Calculated properties

Task: estimate the RPA@r2SCAN result for CrMo3B4 (Cm).
Answer: mixing energy relative to CrB and MoB in the Cmcm structure 16.90 meV per atom